a dielectric-dependent hybrid + SOC predicts that PbZr0.5Sn0.5O3/YLuO3 on KTaO3(001) has a calculated bandgap of PbZr0.5Sn0.5O3 of 3.10 eV and a calculated bandgap of YLuO3 of 6.34 eV.
HSE06 + SOC gives the In0.0625Ga0.9375As0.5Sb0.5/In0.0625Ga0.9375As heterojunction, (001) orientation, at the in-plane lattice constant of In0.1875Ga0.8125As a calculated bandgap of In0.0625Ga0.9375As0.5Sb0.5 of 0.763 eV and a calculated bandgap of In0.0625Ga0.9375As of 1.04 eV.
HSE06 + SOC predicts that the Al0.0625Ga0.9375N/In0.25Al0.75N heterojunction, (10−10) orientation, at the in-plane lattice constant of GaN has a calculated bandgap of Al0.0625Ga0.9375N of 3.32 eV.
HSE06 + SOC gives Al0.1875Ga0.8125N/In0.375Al0.625N on In0.1875Ga0.8125N(0001) a calculated bandgap of Al0.1875Ga0.8125N of 3.23 eV and a calculated bandgap of In0.375Al0.625N of 2.85 eV.